cubic SrSnO3 in Pm-3m, on the lattice of BaSnO3 by PBE0@PBE => theoretical energy band gap 3.28 eV [observed: unstrained SrSnO3 (perovskite, Pnma): optical gap 4.06 eV]
HfZrSr$_{2}$O$_{6}$ in P4/mmm, under 16 GPa pressure by revPBE (remark: doubtful) => direction-averaged hole mass m$_{h}$ (harmonic mean) 1.191 m0
NiPdFe$_{6}$ in P4/mmm by EAM (force field) (remark: doubtful: it relaxed to a cell whose proportions differ from the given one's by over 8%; without LO-TO splitting) => top zone-centre optical mode 305 cm^-1
AgCuB$_{2}$C$_{2}$ in P$\bar{3}$m1 by rev-vdW-DF2 => a-axis length 2.738 angstrom, mass density 6.087 g cm⁻³, average nearest-neighbour interatomic distance 1.914 angstrom
vanadium disulfide (VS$_{2}$), 2D sheet, biaxial in-plane strain ε = -2.4% by r2SCAN => spin polarization near E$_{F}$ -11.90 %
WTe2, sheet by PBE => conduction band minimum below the vacuum level 3.62 eV
B1 silicon carbide by PBE (remark: doubtful: it includes the strain energy of another functional's geometry) => total-energy difference E − E_R3m 743.0 meV per atom
NiFeCa$_{2}$O$_{5}$ in Ima2 by r2SCAN => maximum site-projected spin moment 3.960 μ_B
ZrPb$_{2}$SiO$_{6}$ in P4mm by MACE-MPA-0 (machine-learned potential) (remark: without LO-TO splitting) => top zone-centre optical mode 858 cm^-1
HfIn$_{2}$MgO$_{6}$ in P$\bar{3}$m1, ε_[11$\bar{2}$0] = +0.75%, uniaxial by r2SCAN => static dielectric constant κ 19.1
GaCu$_{2}$ScO$_{4}$ in P$\bar{3}$m1 by GW (G0W0@PBE) => theoretical smallest direct gap 2.862 eV
Cd3SeTe2 in I-4m2, -3.6% uniaxial strain along [100] by bond-order (force field) => strain energy per atom 5.707 meV per atom, uniaxial stress (+ tensile, − compressive) -1.559 GPa